Compound; Space group; Case; Theory; Remark; Result
Ru; P63/mmc; close-packed steps (A and B in turn) on the (0001) surface, unreconstructed, one layer high, from the vicinal (0 1 -1 12) surface with terraces 14.0 Å wide, with two sorts of step in turn, for the Ru atom with 10 neighbours within 3.15 Å; DFT-PBEsol; -; "z − z_bulk (z along the outward normal of the vicinal surface) 0.00 angstrom; mean signed deviation of bond lengths from their bulk values -0.2 %; ε_d − E_F (occupied states only) -2.85 eV"
Li1 Nb1 O3; R3c; (10-10)-oriented surface, LiNbO3-type structure, 13.3 Å slab, relaxed in the 1×1 cell, cut between atomic planes 1.13 Å apart, with O outermost on both sides, on one of the slab's two faces, for the outermost O atom; DFT (r2SCAN); "a lower magnetic state may have been missed; a lower structure may be missing; may depend on the slab's thickness"; "outward displacement relative to the bulk-terminated position, lower of 2 distinct values 0.80 angstrom; surface-normal relaxation from the bulk site, positive outward, greater of 2 distinct values 0.86 angstrom; lateral displacement from the bulk site, lower of 2 distinct values 1.20 angstrom; lateral displacement from the bulk site, the higher of its 2 distinct values 1.50 angstrom; Bader partial charge Q_B (min. of 2 distinct values) -1.10 e; Bader partial charge Q_B (max. of 2 distinct values) -1.08 e"
Al1 Ru1; Pm-3m; kink in a ledge lying along [1-11] on the (110) surface plane, no reconstruction, vicinal (10 7 -2) cell with kinks every 12.0 Å along the step and 8.9 Å terraces, kink missing 0.5 Al atoms compared with bulk plus terraces, Al with coordination number 13 at a 3.09 Å cutoff; DFT-PBEsol; -; "z − z_bulk (z along the outward normal of the vicinal surface) -0.21 angstrom; mean signed deviation of bond lengths from their bulk values -1.6 %"
Ti; P63/mmc; kink in the close-packed steps (A and B in turn) on the (0001) surface, unreconstructed, from the vicinal (-1 3 -2 18) surface with kinks 7.2 Å apart and terraces 9.0 Å wide, mean of the A and B steps, mean over the Ti atoms with 9 neighbours within 3.41 Å; DFT-PBEsol; -; "z − z_bulk (z along the outward normal of the vicinal surface) -0.02 angstrom; mean signed deviation of bond lengths from their bulk values -0.2 %; ε_d − E_F (occupied states only) -1.09 eV"